First-principles data

CdBeTe$_2$ (space group Cm), at a temperature of 300 K / r2SCAN+rVV10 / median free path (heat carriers) 110 nm / median speed (heat carriers) 1.8 km/s / median lifetime (heat carriers) 58 ps
RuSbAs (space group Pmn2$_1$), at a temperature of 300 K / r²SCAN / median free path (heat carriers) 56 nm / median speed (heat carriers) 2.5 km/s / median lifetime (heat carriers) 22 ps
monoclinic Ba$_2$CoSi$_2$O$_7$, at a temperature of 600 K / r2SCAN+U / median free path (heat carriers) 13 nm / median speed (heat carriers) 2.5 km/s / median lifetime (heat carriers) 4.4 ps
SrTi$_4$(PO$_4$)$_6$ (space group R$\bar{3}$), at a temperature of 300 K / r²SCAN / median free path (heat carriers) 1.7 nm / median speed (heat carriers) 2.0 km/s / median lifetime (heat carriers) 0.94 ps
NaMnAs (space group P4/nmm), at a temperature of 300 K / r²SCAN / median free path (heat carriers) 19 nm / median speed (heat carriers) 2.2 km/s / median lifetime (heat carriers) 8.4 ps
TlScS$_2$ (space group P6$_3$/mmc), at a temperature of 300 K / r²SCAN / median free path (heat carriers) 5.1 nm / median speed (heat carriers) 2.5 km/s / median lifetime (heat carriers) 1.9 ps
Pd$_5$Al$_3$ (space group Pbam), at a temperature of 300 K / r²SCAN / median free path (heat carriers) 11 nm / median speed (heat carriers) 2.2 km/s / median lifetime (heat carriers) 4.8 ps
AlWO$_4$ (space group Cmmm), at a temperature of 600 K / r2SCAN+U / median free path (heat carriers) 22 nm / median speed (heat carriers) 4.0 km/s / median lifetime (heat carriers) 5.0 ps
BiNiIrO$_6$ (space group P4$_2$nm), at a temperature of 600 K / r2SCAN+U / median free path (heat carriers) 31 nm / median speed (heat carriers) 2.9 km/s / median lifetime (heat carriers) 8.4 ps
PdTi$_2$S$_6$ (space group P$\bar{1}$), at a temperature of 300 K / r2SCAN+rVV10 / median free path (heat carriers) 30 nm / median speed (heat carriers) 2.8 km/s / median lifetime (heat carriers) 9.9 ps
Y3BiO6 (space group R-3), at 300 K / r²SCAN / median free path (heat carriers) 24 nm / median speed (heat carriers) 2.5 km/s / median lifetime (heat carriers) 8.1 ps
spodiosite-type Ca$_2$(AsO$_4$)Cl, at a temperature of 600 K / r²SCAN / median free path (heat carriers) 3.5 nm / median speed (heat carriers) 2.6 km/s / median lifetime (heat carriers) 1.4 ps
CaIn$_2$TiO$_6$ (space group R3), at a temperature of 300 K / r²SCAN / median free path (heat carriers) 76 nm / median speed (heat carriers) 3.4 km/s / median lifetime (heat carriers) 19 ps
Rb2Th2S5 (space group Cmce), at 300 K / r2SCAN+rVV10 / median free path (heat carriers) 30 nm / median speed (heat carriers) 2.2 km/s / median lifetime (heat carriers) 13 ps
FeB$_2$O$_4$ (space group P$\bar{1}$), at a temperature of 300 K / r2SCAN+U / median free path (heat carriers) 26 nm / median speed (heat carriers) 4.3 km/s / median lifetime (heat carriers) 5.6 ps
Mg$_2$Te$_3$ (space group C2/c), at a temperature of 300 K / r2SCAN+rVV10 / median free path (heat carriers) 16 nm / median speed (heat carriers) 1.8 km/s / median lifetime (heat carriers) 8.3 ps